Simulation summary

Compound  Functional  Remark  Result
Au(111)/hexagonal CdSe(0001)A stack  r2SCAN+rVV10  this method failed a lab check: work of separation  work of separation 0.83 J/m^2
Cd(0001) bonded to In2O3(0001) (corundum structure)  r2SCAN+rVV10  this method failed a lab check: a work of adhesion's change between two substrates  work of separation 1.11 J/m^2; work of adhesion Wad (at most 2γ_metal) 0.92 J/m^2; θc 0 deg
Ba(110) bonded to LaAlO3(10−10) (rhombohedral perovskite structure)  r2SCAN+rVV10  this method failed a lab check: a work of adhesion's change between two substrates  work of separation 1.00 J/m^2; work of adhesion Wad (at most 2γ_metal) 0.80 J/m^2; θc 0 deg
CuInSe2(110)/CdGeAs2(110) stack  r2SCAN+rVV10  -  work of separation 1.20 J/m^2; shortest interatomic distance across the interface 2.36 Å; dipole-induced energy shift at the interface 0.10 eV
P-3m1 PtSe2(0001) on Pnma SrTa2O6(101)  r2SCAN+rVV10  this method failed a lab check: work of separation  work of separation 0.38 J/m^2
TaRu(101)/Sr2TiO4(001) stack  r2SCAN+rVV10  this method failed a lab check: work of separation  work of separation 1.79 J/m^2
CrN(100)/Ba3TiS5(001) stack  r2SCAN+rVV10  -  work of separation 0.67 J/m^2; shortest interatomic distance across the interface 2.37 Å; dipole-induced potential shift at the interface 0.93 eV
AlGaAs2(112) [zincblende (110)]/AlInAs2(100) [zincblende (110)] stack, coincidence cell 4  r2SCAN+rVV10  -  work of separation 1.81 J/m^2; shortest interatomic distance across the interface 2.46 Å; dipole-induced energy shift at the interface 0.00 eV
FeRh(110)/Al5C3N(0001) stack  r2SCAN+rVV10  this method failed a lab check: work of separation  work of separation 1.82 J/m^2
Pm-3m NbIr3(111) on P-3m1 HfS2(0001)  r2SCAN+rVV10  this method failed a lab check: work of separation  work of separation 1.36 J/m^2
P63/mmc Pt2B(0001) on Fm-3m SrTe(100)  r2SCAN+rVV10  this method failed a lab check: work of separation  work of separation 1.43 J/m^2
Cr5B3(001)/t-HfO2(001) stack  r2SCAN+rVV10  this method failed a lab check: work of separation  work of separation 2.44 J/m^2